First-principles data

Crystal & Symmetry & Theory & Result \\
\hline
Bi2CoGaO6 & Cm & r2SCAN+U & electron density-of-states effective mass 1.2 m₀; effective DOS N$_{c}$ (T = 300 K) 3.3e+19 cm^-3; energy separation to the next conduction band of the same spin 0.11 eV; valence-band hole effective mass 1.2 m₀; density of states effective mass of holes 1.4 m₀; N$_{V}$ (300 K) 4.2e+19 cm^-3 \\
LaAg2BiO2S2 & P4mm & r2SCAN & electron density-of-states effective mass 0.30 m₀; effective DOS N$_{c}$ (T = 300 K) 4.1e+18 cm^-3; ΔE to next CB 1.77 eV; valence-band hole effective mass 1.7 m₀; density of states effective mass of holes 6.0 m₀; N$_{V}$ (300 K) 3.7e+20 cm^-3 \\
Sr$_{2}$Cu$_{2}$TeSF$_{2}$ & No. 99 & r2SCAN & electron density-of-states effective mass 0.39 m₀; effective DOS N$_{c}$ (T = 300 K) 6.1e+18 cm^-3; ΔE to next CB 0.41 eV; valence-band hole effective mass 0.82 m₀; density of states effective mass of holes 4.1 m₀; N$_{V}$ (300 K) 2.1e+20 cm^-3 \\
GeF$_{2}$ & No. 19 & r2SCAN+rVV10 & electron density-of-states effective mass 1.8 m₀; effective DOS N$_{c}$ (T = 300 K) 6.2e+19 cm^-3; ΔE to next CB 0.09 eV; valence-band hole effective mass 2.5 m₀; density of states effective mass of holes 2.5 m₀; N$_{V}$ (300 K) 9.7e+19 cm^-3 \\